According to LAK with a full core hole on r²SCAN geometries, an O atom (of a hydroxyl; neighbours Zn at 1.92 Å (which has 4 O), Zn at 2.11 Å (4 O), Zn at 2.21 Å (4 O); H at 0.976 Å; 0.98 Å from the defect) at interstitial H (charge +1; as a hydroxyl; nearest metals Zn at 2.4 Å, Zn at 2.4 Å, Zn at 2.4 Å, Zn at 2.7 Å and Ga at 2.7 Å) in amorphous Ga-Zn oxide (Ga:Zn = 1:1) (1 eV broadening, energy scale calibrated to ZnO's measured peak) (remark: not checked against measurements; a learned potential made the glass) has a peak cross-section of the O K-edge absorption (1st of 3 peaks) of 1.53 Mb, a peak cross-section of the O K-edge absorption (2nd of 3 peaks) of 0.96 Mb and a peak cross-section of the O K-edge absorption (3rd of 3 peaks) of 0.54 Mb. According to HSE06, the complex formed by tellurium at a substitutional site and sulfur at a substitutional site (TeSi–SSi) in elemental silicon (Si) (charge +1, spin 1/2, about Cs symmetry, nucleus: Si with 4 Si at 2.35 to 2.37 Å, 5.87 Å from the atom with the most spin, mean of 2 alike) (remark: probably depends on the cell's size; sensitive to the k-mesh; the isotropic part lacks core polarization) has an isotropic ²⁹Si hyperfine coupling a of -16.8 MHz and an axial ²⁹Si hyperfine coupling b (A∥ = a + 2b) of -0.52 MHz. At the r2SCAN level, an H atom (neighbours In at 1.93 Å (which has 5 O), In at 1.96 Å (5 O); nearest O at 2.72 and 2.72 Å) at an O vacancy holding one H (charge +1; as H on metal; the missing O was bonded to 3 In; nearest metals In at 1.9 Å, In at 2.3 Å, In at 2.6 Å, Zn at 3.3 Å and Zn at 3.3 Å) in amorphous In-Zn mixed oxide with a molar In-to-Zn ratio of 1:1 (remark: such values missed their lab check, which had only other elements; a learned potential made the glass; includes a lasting rearrangement of the glass) shows a quadrupole coupling C_Q of ²H of 0.059 MHz and a field-gradient asymmetry η of 0.05. At the RPBE on r²SCAN geometries level, a neutral vacancy on the aluminum sublattice (VAl) in Ru2Al3 in I4/mmm, tetragonal (remark: not checked against measurements) shows a formation energy (against bulk Al) of 2.89 eV. According to r²SCAN on r²SCAN+rVV10 geometries, a surface Co atom (bonded to 9 Co, and to 2 C and Ru of the adsorbate; 0.3 Å above the adsorbate-free surface's top heavy atom) beside intact adsorbed RuCp2 on bare Co(0001) (coverage 1.19 per nm²) (remark: partly dissociated, with a bond stretched by over 18%; at best metastable, as a reacted form is lower) has a Bader charge of Co (ground state) of 0.17 e, a Bader charge of Co (with the core hole, counting its charge) of 0.04 e, a local spin moment of Co (ground state) of 1.84 μB and a local spin moment of Co (with the core hole) of 0.43 μB. At the r2SCAN level, an O atom (bonded to 2 In and 2 Zn; 3.89 Å from the defect) at an O vacancy holding two H (charge +2; as one H on metal and a hydroxyl; the missing O was bonded to 4 Zn; nearest metals Zn at 1.9 Å, Zn at 1.9 Å, Zn at 2.1 Å, Zn at 3.2 Å and Zn at 3.4 Å) in amorphous In-Zn oxide (In:Zn = 1:3) (remark: not checked against measurements; a learned potential made the glass; without the cell's charged background, about 0.2 eV higher per unit of positive charge; with the core hole its sign may differ) shows an initial-state O 1s binding-energy shift (relative to its element's mean in the defect-free film) of 0.14 eV and an initial-state O 1s binding-energy shift (relative to the same atom without the defect) of 0.13 eV. At the CCSD(T) with measured sublimation enthalpies and rev-vdW-DF2's formation energy of the solid level, the reaction 5 MoH2Cp2(g) + 3 SiH3N(CH3)2(g) → Mo5Si3(s) + 10 CpH(g) + 3 CH3NCH2(g) + 6 H2(g) shows a reaction enthalpy at 298 K of -0.08 eV. At the HISS level, a Ge monovacancy near the interface between Al2O3 and Ge(001) (upper Ge(001)/Al2O3 interface 1, 3.3 Å into the Ge, site with 4 Ge bonding partners, EF at the VBM of Ge, against Ge) (remark: one site in one model; its rebonding leaves an atom further out short of a bond; not converged with the cell's size; not checked against measurements) shows a formation energy (charge +1) of 2.40 eV. According to r²SCAN+rVV10//rev-vdW-DF2, Ir(cyclo[CCH2CH2CHCHCH2CH2CH])Cp adsorbed on Ir(100) (remark: the same calculation in rev-vdW-DF2 missed its lab check; an adsorbate's ring lies on the surface, and has nearly left its metal) has a formation energy (against Ir(s), CH4(g) and H2(g)) of 10.94 eV. At the PW6B95-D3(BJ)//ωB97X-D3(BJ) level, the product complex of the gas-phase reaction Ru(cyclo[CHCHCHCHN])(EtCp) + Si(O)(OSiH3)3 → Ru(cyclo[C(CHCH3)CHCHCHCH])(cyclo[CHCHCHCHN]) + Si(OH)(OSiH3)3 (doublet; second reactant: a molecular model of a non-bridging oxygen, which is an Si-O radical; surface modeled: silica) (remark: not checked against measurements) shows an enthalpy at 298 K relative to the separated reactants of -190.4 kJ/mol. At the r²SCAN on HSE06 geometries level, the complex formed by nitrogen on the boron site and boron on the nitrogen site (NB–BN) in hexagonal boron nitride (at the measured lattice, charge -1, spin 1/2, about C1 symmetry, nucleus: B with 3 N at 1.46 to 1.49 Å, 4.88 Å from the atom with the most spin) (remark: this charge is never the stable one; in a test radical the isotropic part was over 25% off the all-electron value) shows an isotropic ¹¹B hyperfine coupling a of 6.94 MHz and an axial ¹¹B hyperfine coupling b (A∥ = a + 2b) of 2.65 MHz. According to ωB97X-D3(BJ), the gas-phase ligand exchange Cu(hfac)(cod) + AlH3 → CuH(cod) + AlH2(hfac) (cod: 1,5-cyclooctadiene, hfac: hexafluoroacetylacetonate) has a transition-state entropy at 298 K and 1 bar (relative to the separated reactants, singlet path, step 2 of 2) of -161.9 J/(mol K) and a zero-point contribution to the transition-state enthalpy (relative to the separated reactants, singlet path, step 2 of 2) of 9.6 kJ/mol. According to HSE06, the nitrogen interstitial (N_{i}) in cubic zinc monosulfide (chemical potentials referenced to the elemental phases) (remark: a lower state may be missing; not checked against measurements) has a formation energy with Fermi level in mid gap of 4.01 eV, a most stable charge with Fermi level in mid gap of 0.00 e, a formation energy with Fermi level at valence band top (charge +1) of 2.89 eV, a formation energy with Fermi level at valence band top (charge 0) of 4.01 eV and a formation energy with Fermi level at valence band top (charge -1) of 6.38 eV. At the r²SCAN ΔSCF on r²SCAN+rVV10 geometries level, a C atom (bonded to 3 H and Pt, and to Ru of the surface) of intact adsorbed Pt(MeCp)Me3 on Ru(0001), with a quarter layer of O in hcp hollows (2×2) (coverage 0.99 per nm²) (remark: not checked against measurements; partly dissociated, with a bond stretched by over 18%) shows a core-level C 1s binding-energy shift (relative to C bonded to 3 H and Pt in gaseous Pt(MeCp)Me3, after adding the adsorbate-free surface's work function) of -0.85 eV and an initial-state part of the C 1s shift (relative to C bonded to 3 H and Pt in gaseous Pt(MeCp)Me3, after adding the adsorbate-free surface's work function) of 1.75 eV. According to r2SCAN, non-polar orthorhombic (Pbcn) HfO2 with La on 6.25% of the cation sites, compensating vacancies on 1.56% of the O sites and uncompensated vacancies on 3.12% of the O sites (stress-free, one quasi-random Hf30La2O61 cell) (remark: not checked against measurements; an electronic state is unsure) has a shortest edge of the pseudocubic cell of 4.952 Å, a middle edge of the pseudocubic cell of 5.232 Å and a longest edge of the pseudocubic cell of 5.719 Å. According to ωB97M-V/SMD//B3LYP-D4 with no outer waters, the aqueous species BaBr(H2O)7⁺ (distorted dodecahedral, singlet) has a HOMO energy of -9.312 eV, a LUMO energy (may be a diffuse state) of 0.239 eV, a continuum solvation energy of -347.8 kJ/mol and a dipole moment (about the center of mass) of 18.60 D. According to r²SCAN + T-matrix and Boltzmann transport, the nickel interstitial (Ni_{i}) in aluminium nitride (AlN) (charge state +1, 1 unpaired electron, free-carrier scattering neglected, defect concentration 1 × 10²⁰ cm⁻³, T = 300 K, RTA) (remark: this method missed its lab check on dopants that give free carriers; the defect's scattering is probably a little low; leaves out scattering by the defect's spin or reorientation) has a phonon frequency (below which 50% of the heat is carried) of 6.1 THz and a phonon mean free path (below which 50% of the heat is carried) of 70 nm. According to r²SCAN+rVV10, a single Fe adatom on bare CoSi2(111), ending in a Si-Co-Si trilayer (remark: this method missed its lab check on barriers) has a hopping diffusion barrier in the easiest direction of 1.748 eV. According to HISS, O_i defect in amorphous Ga-Zn oxide, cation ratio Ga:Zn = 1:2 (site whose charge-0 minimum is a peroxide ion, with neighbours Zn (1.96 Å), Ga (1.98 Å) for one O and Ga (1.89 Å), Zn (2.08 Å) for its partner O) (remark: a learned potential made the glass; not checked against measurements, and a related check on crystals missed; a single hole may be bound too weakly; one site in one model) has a transition level below conduction band (0/-1) of 1.79 eV, a transition level below conduction band (-1/-2) of 2.43 eV, a transition level above valence band (0/-1) of 1.87 eV and a transition level above valence band (-1/-2) of 1.23 eV. According to r²SCAN+rVV10, the reaction OH(surface) + HBr(g) → Br(surface) + H2O(g) on hydroxyl-terminated MgO(111) slab with 13.1 bridging OH per nm², modified by substituting Br for 1.1 OH per nm² (periodic surface cell, 0.92 nm² in area) (remark: not checked against measurements) has a mean reaction energy (from zero up to this coverage) of -0.40 eV. At the r2SCAN level, a Ga atom (bonded to 4 O; 3.39 Å from the defect) at interstitial H (charge +1; as a hydroxyl; nearest metals Ga at 2.4 Å, Ga at 2.7 Å, Ga at 3.1 Å, Ga at 3.3 Å and Ga at 3.3 Å) in amorphous Ga2O3 (remark: not checked against measurements; a learned potential made the glass; without the cell's charged background, about 0.2 eV higher per unit of positive charge; with the core hole its sign may differ) shows an initial-state Ga 1s binding-energy shift (relative to its element's mean in the defect-free film) of 0.23 eV and an initial-state Ga 1s binding-energy shift (relative to the same atom without the defect) of 0.18 eV. According to r2SCAN, a threefold-coordinated C atom with one dangling bond and three Si neighbours, near the interface between SiO2 and the polar (0001) and (000-1) faces of 4H-SiC (model no. 3) (0.7 Å into the 4H-SiC from interface 2, the C face, (000-1), of 4H-SiC against SiO2, total charge 0, reaction: C• + H2 → C-H + H) (remark: one path at one site in one model; the same calculation in HSE06 missed its lab check) has an energy of the initial state relative to the neutral dangling bond alone and H2 in the gas of 0.08 eV, an energy of the transition state relative to the neutral dangling bond alone and H2 in the gas of 0.39 eV, an energy of the final state relative to the neutral dangling bond alone and H2 in the gas of 0.23 eV and a reaction energy from separated reactants to separated products of 0.24 eV. At the RPBE level, a single In adatom at an A step (with a square microfacet) of Pt(111) (remark: the same calculation in r2SCAN+rVV10 missed its lab check on barriers) shows a hopping barrier on the upper terrace of 0.075 eV, a hopping barrier along the step's foot of 0.334 eV, a barrier for descending the step by a hop, from its upper edge of 0.107 eV, a Ehrlich-Schwoebel barrier by a hop (descent saddle less terrace saddle) of 0.044 eV, a barrier for descending the step by exchange, from its upper edge of 0.597 eV and a Ehrlich-Schwoebel barrier by exchange (descent saddle less terrace saddle) of 0.534 eV. According to RPBE on r²SCAN geometries, Au migration by the vacancy mechanism in IrSi in Pnma (on Si's site, paired with a vacancy of Si, axes b < a < c) (remark: the same calculation in r2SCAN missed its lab check) has an activation energy of diffusion at a fixed vacancy concentration of 0.42 eV. At the r²SCAN ΔSCF on r²SCAN+rVV10 geometries level, a Zn atom (in C2H5Zn; bonded to C, and to Si of the surface) of the adsorbed product of the step Si-H* + ZnEt2 → Si-ZnEt* + C2H6 on Si0.5Ge0.5(100)-(2×1) slab whose dimer atoms each carry one H (0.82 nm⁻² coverage) (remark: its lab check passed, but had no case like this; one random arrangement of the alloy; its calibration, in a metal, may not carry over; the product may have lower forms) shows a core-level Zn 2p3/2 binding energy (from the vacuum level of the adsorbate-free surface, calibrated to one measured line) of 1027.08 eV. At the r²SCAN+rVV10 level, the etch step (*N)2(*NH)Si(CF3) + HF(g) → (*N)2SiF(CF3) + *NH2 (HF breaking the Si-N back bond (to *NH)) on β-phase Si3N4 (0001) surface functionalized with NH2 at 6.0 groups/nm² and NH at 6.0 groups/nm² (simulation box with 1.50 nm² in-plane area) (remark: the path runs on past a lower adduct) shows a change in the cell's outward dipole (with the products adsorbed, from the surface before the step) of -0.12 e Å. At the HSE06 on r²SCAN geometries level, a Zn atom (bonded to 3 O; to 4 O without the defect; 2.84 Å from the defect) at an O vacancy with one H 2.5 Å away (charge -1; as H on metal; the missing O was bonded to 1 In and 2 Zn; the metals nearest to the vacant site are Zn at 1.2 Å, In at 1.9 Å, Zn at 2.8 Å, Ga at 3.1 Å and Ga at 3.4 Å) in amorphous InGaZnO4 with a low mass density of 5.24 g cm⁻³ (remark: such values missed their lab check; a learned potential made the glass; metals trap two of the electrons, and in HSE06 such forms are almost never as stable as charge +1) shows a quadrupole coupling C_Q of ⁶⁷Zn of 51.3 MHz. According to transition-state theory on r²SCAN+rVV10, one F atom on free-standing graphene with an O-substituted divacancy (4 rim atoms replaced) (remark: not checked against measurements; the atom probably desorbs more easily than it passes; rough, by a factor of ten or more; no tunnelling) has a log10 of the rate of crossing the barrier through the sheet in s⁻¹ (from where it lands, 25 °C) of -61.4, a log10 of the prefactor for crossing the barrier through the sheet in s⁻¹ (from where it lands, 25 °C) of 12.9, a log10 of the rate of crossing the barrier through the sheet in s⁻¹ (from where it lands, 400 °C) of -20.0 and a log10 of the prefactor for crossing the barrier through the sheet in s⁻¹ (from where it lands, 400 °C) of 12.9. At the harmonic transition-state theory on rev-vdW-DF2 level, the reaction AlH2(Cp)* → AlH2* + (Cp)* on Al-terminated Ni2Al3(10-11) (remark: this method missed its lab check on barriers; an earlier saddle may be higher; no saddle was found on the path) shows a log10 of the backward rate constant in s⁻¹ (300 °C, per site at unit coverages) of 7.7 and a log10 of the reaction probability per collision from the gas (300 °C) of 0.0. According to LAK on r²SCAN geometries, a Zn atom (bonded to 4 O; to 3 O without the defect; 2.88 Å from the defect) at an O vacancy holding one H (charge -1; as H on metal; the missing O was bonded to 1 In and 3 Zn; nearest metals Zn at 1.7 Å, Zn at 1.9 Å, In at 2.1 Å, Zn at 2.6 Å and Zn at 2.9 Å) in amorphous In-Zn oxide (In:Zn = 1:5) (remark: such values missed their lab check; a learned potential made the glass; it may ionize in a larger cell; metals trap two of the electrons, and in HSE06 such forms are almost never as stable as charge +1) has a quadrupole coupling C_Q of ⁶⁷Zn of 14.5 MHz. At the rev-vdW-DF2 level, the band of the torsion of OH bonded to Si (mixed with the bend of OH bonded to Zr; one mode per cell) at the reacting site before the step Zr-O-H* + Hf(NMe2)4 → Zr-O-Hf(NMe2)3* + HNMe2 (earlier: ZrCl4 binds at O-H and loses Cl as HCl, then H2O replaces the grafted group's Cl with OH, releasing HCl (three times)) on (101) surface of α-cristobalite SiO2 with 4.9 Q³ silanols/nm² (computational cell 1.6 nm² in area) (remark: not checked against measurements) shows an infrared intensity (per cell, field normal to the surface) of 8.2 km/mol. At the r²SCAN ΔSCF on r²SCAN+rVV10 geometries level, a surface O atom (bonded to 3 In, and to Ta of the adsorbate; 0.5 Å below the adsorbate-free surface's top heavy atom) beside reacted TaCl5 (split into Cl4Ta (on In and O) and Cl (on In)) on bare (111) slab of bixbyite-phase In2O3 (0.56 nm⁻² coverage) (remark: its lab check passed, but had no case like this; other products may be lower) shows a core-level O 1s binding energy (from the vacuum level of the adsorbate-free surface, calibrated to one measured line) of 535.78 eV, a core-level O 1s binding-energy shift (relative to the substrate's own line) of 0.84 eV, an initial-state part of the O 1s shift (relative to the substrate's own line) of 0.58 eV and a final-state (screening) part of the O 1s shift (relative to the substrate's own line) of 0.26 eV.